r2SCAN+rVV10 predicts that a Xe atom (in a molecule with no bond to the surface; bonded to 2 F) of intact adsorbed XeF2 on InGaZnO₄ (amorphous, 6.9 surface OH per nm²) (0.86 nm⁻² coverage) (remark: one small patch, and a learned potential made the glass; the surface is metastable, as it has a lower form; at best metastable, as a reacted form is lower) has a shortest bond length Xe-F of 2.00 Å, a longest bond length Xe-F of 2.03 Å and a height above the adsorbate-free surface's top heavy atom of 0.7 Å.